Formula; Case; Theory; Remark; r(Ti_attacked–O_leaving) [Å]; Ti(attacked)–Cl(molecule) distance [Å]; Distance d(Cl–H) between the molecule's Cl and the H being transferred [Å]; Distance d(O–H) between the leaving and transferred atoms [Å]
amorphous TiO2; reaction Ti-O + HCl → Ti-Cl + H-O of one molecule with one Ti-O bond, at one 1.92 Å bond picked for a low transition state, with the attacked Ti bonded to 5 O, and the leaving O to 3 Ti at angles of 101° and 131° to the bond, with the molecule beside it, before it reacts; r²SCAN+rVV10; a learned potential made the glass; 1.97; 3.18; 1.32; 1.76